Calculations on GaRhHfMg in F$\bar{4}$3m with HSE yield a density of states within about 0.4 eV of the Fermi level of 0.371 states/eV per atom.
Calculations on the neutral cadmium vacancy (VCd) (next to 4 S) in Cd$_{6}$S$_{5}$Se in C222 (24 atoms per supercell) with optB86b-vdW (remark: doubtful: the moment doesn't fit the electron count, so bands are partly filled on this k-mesh) yield a calculated widest gap near the Fermi level of 0.974 eV and a calculated gap between filled and empty levels of 0.000 eV.
With GGA-PBEsol, we obtain for substitutional sodium on the strontium site (NaSr) in Fe$_{2}$SrOSe$_{2}$ in Pmmn (1/4 substitution) (remark: not the ground state; doubtful: the moment doesn't fit the electron count, so bands are partly filled on this k-mesh) a net spin moment of the cell of 24.69 μB and a largest spin moment on one atom of 2.630 μB.
With HSE, we obtain for substitutional sodium on the lead site (NaPb) in α-lead(II) oxide (1/16 substitution) a calculated widest gap near the Fermi level of 1.942 eV and a calculated gap between filled and empty levels of 0.000 eV. When undoped PbO (α-PbO litharge, tetragonal, P4/nmm) is measured, the band gap is 1.92 eV.
With PBEsol+U, we obtain for a neutral O vacancy in PuO2 in Fm-3m (24-atom cell) (remark: doubtful) a density of states within about 0.4 eV of the Fermi level of 0.482 states/eV per atom and a spin polarisation near the Fermi level of 100 %.
With HSE, we obtain for substitutional ruthenium on the indium site (RuIn) (next to 4 P) in In$_{4}$NP$_{3}$ in Amm2 (1/16 substitution) a calculated gap between filled and empty levels of 0.000 eV.
With HISS, we obtain for the (11-20) surface of MgPbSnSe3 in P3m1 (10.3 Å film) a calculated smallest direct gap of 1.266 eV.
With GGA-PBEsol, we obtain for substitutional silicon on the aluminum site (SiAl) (next to 8 Al and 4 Zr) in Al$_{5}$Ti$_{2}$Zr in I4/mmm (1/25 substitution) a density of states within about 0.4 eV of the Fermi level of 0.529 states/eV per atom.
Calculations on substitutional tungsten on the gallium site (WGa) in IGZO in R3m (1/4 substitution) with GGA-PBEsol (remark: doubtful: the moment doesn't fit the electron count, so bands are partly filled on this k-mesh) yield a net spin moment of the cell of 1.889 μB and a largest spin moment on one atom of 0.850 μB.
Calculations on As substituting for O in rhombohedral KNbO3 in R3m (1 in 21) with r²SCAN yield a net spin moment of the cell of 1 μB and a largest spin moment on one atom of 0.450 μB.
With r²SCAN, we obtain for the (110) surface of Fe2CuAl3 in P4/mmm (6.1 Å film) a net magnetic moment of 0.8 μB/atom.
With GW (G0W0 from HSE06), we obtain for PbSrBaS$_{4}$ in P2$_{1}$/m an onset of strong absorption (10 per μm) of 3.323 eV, a reflectance at 589 nm of 16.21 %, a refractive index at 589 nm of 2.348, an extinction coefficient at 589 nm of 0.000, a refractive index at 193 nm of 2.678 and an extinction coefficient at 193 nm of 1.757.